GGA-PBEsol predicts that Zn4GeSiO8 (space group I-4) (-0.75% strain applied along the [001] axis) has a volume of 12 A^3/atom. r²SCAN predicts that V3Ta3B8 (space group Cm) ((001) biaxial strain, ε = -3.6%) has a N(E) within ~0.4 eV of E_F of 0.327 states/eV per atom, a strain energy of 53.67 meV/atom and an average of the two in-plane principal stresses (tension taken as positive) of -26.11 GPa. SevenNet-0 (machine-learned potential) predicts that Sn3In3ZrBa (space group P4mm) (remark: doubtful: it relaxed to a cell whose proportions differ from the given one's by over 8%) has a volume of 28 A^3/atom. PBE0 gives Hg5CdS6 (space group Pm) a computed E_gap of 1.2 eV. r²SCAN predicts that Al2In3Sc2N7 (space group R3m) ([0001] axis strained by +1.5%, remaining dimensions unchanged) has an average nearest-neighbor distance of 2.207 angstrom, a shortest Al nearest-neighbour distance of 2.134 angstrom and a largest Al–ligand distance in the first coordination shell of 2.149 angstrom. MACE-MPA-0 (machine-learned potential) gives NbZrBaKO6 (space group F-43m) an aggregate compressional wave velocity V_P of 7.219 km/s, a S-wave velocity of the polycrystalline material of 4.118 km/s and a θ_D from the mean sound velocity of 559.6 K. GGA-PBEsol gives NiPtCoFe (space group Pmmm) (+0.75% strain applied along the [010] axis) an a-axis lattice constant of 3.578 angstrom, a unit-cell parameter b of 3.644 angstrom, a c of 3.687 angstrom, a calculated density of 12.73 g/cc, an average nearest-neighbor distance of 2.553 angstrom and a shortest Ni nearest-neighbour distance of 2.553 angstrom. PET-OMat-S (machine-learned potential) predicts that TaSiGe2 (space group P-4m2) (remark: doubtful: it relaxed to a cell whose proportions differ from the given one's by over 8%) has a ΔE_f of 0.6 eV/atom. CHGNet 0.3.0 (machine-learned potential) gives Mg2CrSeO8 (space group Amm2) a frequency of the lowest Γ-point optical mode (negative values denote imaginary frequencies) of 100.7 cm^-1. DFT-LDA predicts that In4NAs3 (space group Pmm2) ((010) biaxial strain, ε = -1%) has a largest As–ligand distance in the first coordination shell of 2.652 angstrom and a perpendicular strain ε_⊥ along the (010) normal of 0.756 %. rigid-ion Morse (force field) gives Mg4GeSiO8 (space group I-4) a compression modulus of 113 GPa. GGA-PBE predicts that a sheet of HfPtS2Te2 (remark: doubtful) has a CBM depth below vacuum of 4.5 eV. In experiments on RbVCl3 (P63/mmc), the ordered moment is 2.3 μB (for V, extrapolated to 0 K). r²SCAN predicts that RbVCl3 (space group P63/mmc) has a maximum site-projected spin moment of 2.647 Bohr magnetons. PBE+D3(BJ) predicts that Ti3MoS8 (space group P-6m2) (on the lattice of W3MoS8) has a N(E) within ~0.4 eV of E_F of 0.276 states/eV per atom. GGA-PBEsol predicts that SnKS2 (space group R-3m) (+1% strain applied along the [0001] axis) has a N(E) within ~0.2 eV of E_F of 0.735 states/eV per atom, an average Fermi velocity of 2.546 10⁵ m/s, a strain energy of 0.382 meV/atom and a uniaxial normal stress (compression negative) of 0.525 GPa. RPBE gives Pd2GeSi (space group P21/m) (+2.25% uniaxial strain along [010], other dimensions held) a N(E) within ~0.2 eV of E_F of 0.284 states/eV per atom.